We ran DFT (r2SCAN) on monoclinic Y2CoSi2 (C2/m, #12) and found that its formation energy from the elements is -0.77 eV atom⁻¹.